Simulation summary

Within DFT-r2SCAN, a H_i^{0} center in Pt2B (Fddd, #70) (24 atoms/cell) is found to have a DOS within ~0.4 eV of E_F of 0.253 states/eV per atom.
Within optB88-vdW, In2CrMnO6 (P1) is found to have a largest single-site spin moment (m_max) of 3.666 μ_B.
A v_Au^{0} center (4-fold site) in YAu2GaAl (P4/nmm, #129) (30 atoms/cell) was studied in DFT-r2SCAN, where its mean radial displacement of the defect's first coordination shell (positive outward) equals -0.254 Å and its displacement d_max of the most displaced host atom equals 0.257 Å.
A Sn_Rh center in CsCl-type RhIn (site fraction 1/16) was studied in DFT-r2SCAN, where its unit cell dimension a equals 3.233 Å, its average bond length at the dopant site (8 nearest neighbors) equals 2.921 Å and its relative change in volume per atom equals 2.696 %.
Within OFR2, Ru5Co3 (P3m1) is found to have a DOS within ~0.4 eV of E_F of 1.027 states/eV per atom, a DOS spin polarization near E_F of -6.67 % and a largest single-site spin moment (m_max) of 1.473 μ_B.
Mn2Co3Si (Cmmm) was studied in vdW-DF2, where its magnetic moment per atom equals 1.50 Bohr magnetons per atom.
A neutral Nb vacancy in NbRu3Al2 (P4/mmm) (24-atom cell) was studied in DFT-PBEsol (remark: doubtful), where its DOS within ~0.4 eV of E_F equals 0.735 states/eV per atom.
Within DFT-r2SCAN, an ultrathin sheet of WMoS3Se is found to have a unit cell dimension a of 3.214 Å, a lattice parameter b of 5.567 Å and a vertical height h between the lowest and highest atoms of 3.265 Å.
Within r²SCAN+SOC, the (100) surface of HgTlCl (P4/nmm) (6.5 Å film) is found to have a surface energy per unit area of 0.22 J/m².
HgP2 (P4_32_12, #96) was studied in DFT-HSE06, where its calculated widest band gap in the vicinity of the Fermi level equals 1.837 eV and its calculated HOMO-LUMO gap equals 1.837 eV.
Within DFT-r2SCAN, an Au_Zn center (3-fold site) in PrZn3P3 (P6_3/mmc, #194) (site fraction 1/18) (remark: doubtful: the cells may be in different spin or electronic states, so their differences needn't come from the stated change) is found to have a DOS within ~0.4 eV of E_F of 0.506 states/eV per atom, a DOS spin polarization near E_F of 80.06 %, a cell spin magnetic moment of 12.2 μ_B and a largest single-site spin moment (m_max) of 2.076 μ_B.
Within DFT-PBEsol, W2Fe3P(10-10) surface (P6_3/mmc, #194) (film thickness 4.1 Å) is found to have a DOS within ~0.2 eV of E_F of 1.276 states/eV per atom, a DOS spin polarization near E_F of -21.21 % and a largest single-site spin moment (m_max) of 1.999 μ_B.
CsLiSeO4(110) surface (F-43m, #216) (film thickness 11.5 Å) was studied in DFT-HSE06, where its mean nearest-neighbour distance equals 1.856 Å, its slab thickness between the outermost nuclei equals 9.907 Å and its closest atom–atom distance equals 1.614 Å.
Within DFT-r2SCAN, Pt substituting for Pd (12-fold site) in La3Pd5Si (C2/m) (1 in 20) is found to have a unit cell dimension a of 10.68 Å, a lattice parameter b of 13.21 Å, a lattice parameter c of 7.472 Å, an average bond length at the dopant site (2 nearest neighbors) of 2.450 Å and a relative change in volume per atom of -0.089 %.
A K_Cs center in CsF2 (I4/mmm, #139) (dopant: K, 20%) was studied in BEEF-vdW, where its DOS within ~0.4 eV of E_F equals 0.879 states/eV per atom.
Within r²SCAN+rVV10, the (001) surface of CrIr4 (I4/m) (9.4 Å film) is found to have a DOS within ~0.2 eV of E_F of 0.946 states/eV per atom, a DOS spin polarization near E_F of 18.53 % and a largest single-site spin moment (m_max) of 3.445 μ_B.
Within r²SCAN+SOC, In substituting for Ga (4-fold site) in BaAu2Ga2 (P4/nmm) (1 in 16) (remark: doubtful: it includes the strain energy of another functional's geometry) is found to have a substitution energy of 0.00 eV.
Na2LiWO3F3 (R3, #146) was studied in DFT-PBEsol (remark: doubtful), where its harmonic average of the effective mass of holes over crystal directions equals 5.936 m_0.
Within DFT-HSE06, SrIrZn2(10-10) surface (P6_3/mmc, #194) (film thickness 7.4 Å) (remark: doubtful) is found to have a DOS within ~0.2 eV of E_F of 0.265 states/eV per atom.
In3Al3NP5 (P3m1, #156) was studied in DFT-r2SCAN, where its unit cell dimension a equals 3.912 Å and its lattice parameter c equals 19.27 Å.
CdInGaGeN4 (I-4) was studied in DFT-r2SCAN, where its incompressibility equals 165 GPa.
TiTa6Nb2(10-10) surface (P-3m1, #164) (film thickness 8.0 Å) was studied in HSEsol (remark: doubtful: it includes the strain energy of another functional's geometry), where its surface energy per unit area equals 2.96 J/m².
RhCo4(10-11) surface (R-3m, #166) (film thickness 6.6 Å) was studied in DFT-PBEsol, where its work function Φ equals 4.67 eV.
Within PBEsol+DMFT, V4Mo3Co (P4/mmm) is found to have a highest long-lived on-site d-electron moment in the paramagnetic (PM) phase of 0.486 μ_B and a maximum instantaneous local moment of a d shell of 1.868 μ_B.
Be2AsN3 (Cmc2_1, #36) was studied in PET-OMat-S (machine-learned potential), where its incompressibility equals 186 GPa.
When Na (bcc, Im-3m) is measured, the vacancy formation energy is 0.4 eV (approximate, may include vacancy clusters). Within r²SCAN+rVV10, a v_Na^{0} center in bcc Na (pure-element reservoirs, 32-atom supercell) is found to have a ΔE_f of 0.41 eV.
A Bi_Sn center in SrAg2SnS3Se (P1, #1) (site fraction 1/4) was studied in DFT-HSE06, where its substitution energy equals 1.88 eV.
A neutral As-on-Ga antisite (next to 4 Sb) in Ga2Al5As2Sb5 (R3m) (42-atom cell, from the pure elements) was studied in DFT-PBEsol (remark: doubtful: it relaxed to a cell whose proportions differ from the given one's by over 8%), where its ΔE_f equals 1.45 eV.
A v_Sc^{0} center in Sc3Cu4Sn2 (P31m, #157) (pure-element reservoirs, 27-atom supercell) was studied in DFT-PBEsol, where its ΔE_f equals 2.56 eV.
An ultrathin sheet of Cu2SnBr6 (R-3, #148) (4-layer stack) was studied in HSE06+D3, where its ionization potential equals 6.75 eV.
A Cr_Bi center (site 1 of 2) in BiTaO4 (P-1, #2) (site fraction 1/4) was studied in DFT-HSE06, where its substitution energy equals -1.57 eV.
La6NO5 (C2/m) was studied in DFT-PBEsol, where its lowest Γ-point phonon frequency excluding acoustic modes (imaginary reported as negative) equals 108.9 cm-1.